Computed values

Task: estimate the r²SCAN result for monoclinic Pt6RhRu2 (space group No. 12).
Answer: elastic constant (C11) 443 GPa, elastic constant (C12) 211 GPa, elastic constant (C13) 195 GPa, elastic constant (C22) 436 GPa, elastic constant (C23) 202 GPa and elastic constant (C33) 433 GPa